Simulation summary

monoclinic CuNi4Co3 (space group P2/m, No. 10), neutral carbon in an interstitial position, vs. pure elements, 32 atoms/cell
functional: DFT-r2SCAN
formation energy E_f: 1.2 eV